DFT results

| Crystal | Case | Theory | Remark | Result |
|---|---|---|---|---|
| Mn-doped InGaZnO4 (R3m, 11.1% of Zn sites substituted, 1.4×10²¹ cm⁻³) | Ga and Zn ordered into separate layers, periodic impurities in the neutral charge state, lattice vectors from r2SCAN before doping, SOC off | LAK on r2SCAN geometries | not checked against measurements; the valence band edge is ill-defined | computed mean energy of the lowest majority-channel dopant-induced gap band relative to the valence-band maximum 0.51 eV; computed onset of the lowest majority-spin impurity band in the gap relative to E_VBM 0.49 eV; computed majority-spin lowest impurity band in the gap, top above the valence band maximum 0.54 eV; filling of the lowest majority-spin dopant-induced band inside the gap 100 %; localization on Mn of the lowest majority-spin impurity band in the gap 76 %; percentage of the lowest majority-spin in-gap impurity band on the neighbors of Mn 14 % |
| AlN (P63mc) with C on 2.78% of the Al sites (1.3×10²¹ cm⁻³) | periodic array of neutral dopants, at the undoped r2SCAN lattice, site symmetry m, no spin-orbit coupling | HSE06 on r2SCAN geometries | not checked against measurements | computed mean energy of the lowest majority-channel dopant-induced gap band relative to the valence-band maximum 0.84 eV; computed onset of the lowest majority-spin impurity band in the gap relative to E_VBM 0.71 eV; computed majority-spin lowest impurity band in the gap, top above the valence band maximum 0.92 eV; filling of the lowest majority-spin dopant-induced band inside the gap 100 %; localization on C of the lowest majority-spin impurity band in the gap 1 %; percentage of the lowest majority-spin in-gap impurity band on the neighbors of C 68 % |
| InAlP2 in the P-4m2 structure with 12.5% C occupancy of the In sublattice (1.4×10²¹ cm⁻³) | chemically ordered alloy, supercell of neutral dopants, lattice constants from undoped r2SCAN, m dopant site, SOC not included | LAK on r2SCAN geometries | not checked against measurements; another form is close in energy, and other methods may prefer it | computed mean energy of the lowest majority-channel dopant-induced gap band relative to the valence-band maximum 0.43 eV; computed onset of the lowest majority-spin impurity band in the gap relative to E_VBM 0.27 eV; computed majority-spin lowest impurity band in the gap, top above the valence band maximum 0.56 eV; filling of the lowest majority-spin dopant-induced band inside the gap 100 %; localization on C of the lowest majority-spin impurity band in the gap 30 %; percentage of the lowest majority-spin in-gap impurity band on the neighbors of C 35 % |
| MgZnO2:Mo (space group Pmc2₁) with Mo substituting 12.5% of Zn, [Mo_Zn] = 2.6×10²¹ cm⁻³ | chemically ordered alloy, supercell of neutral dopants, lattice constants from undoped r2SCAN, m dopant site, SOC not included | r²SCAN | not checked against measurements; the host is distorted throughout the cell; another form is close in energy, and other methods may prefer it; the valence band edge is ill-defined | computed mean energy of the lowest majority-channel dopant-induced gap band relative to the valence-band maximum 1.65 eV; computed onset of the lowest majority-spin impurity band in the gap relative to E_VBM 1.17 eV; computed majority-spin lowest impurity band in the gap, top above the valence band maximum 1.83 eV; filling of the lowest majority-spin dopant-induced band inside the gap 100 %; localization on Mo of the lowest majority-spin impurity band in the gap 18 %; percentage of the lowest majority-spin in-gap impurity band on the neighbors of Mo 5 % |
| cubic BN (F-43m) with Ge on 6.25% of the N sites (5.3×10²¹ cm⁻³) | periodic array of neutral dopants, at the undoped r2SCAN lattice, site symmetry -43m, no spin-orbit coupling | HSE06 on r2SCAN geometries | not checked against measurements; another form is close in energy, and other methods may prefer it; its carriers are neither clearly free nor bound; the valence band edge is ill-defined | computed mean energy of the lowest majority-channel dopant-induced gap band relative to the valence-band maximum 1.41 eV; computed onset of the lowest majority-spin impurity band in the gap relative to E_VBM 1.09 eV; computed majority-spin lowest impurity band in the gap, top above the valence band maximum 2.11 eV; filling of the lowest majority-spin dopant-induced band inside the gap 100 %; localization on Ge of the lowest majority-spin impurity band in the gap 35 %; percentage of the lowest majority-spin in-gap impurity band on the neighbors of Ge 30 % |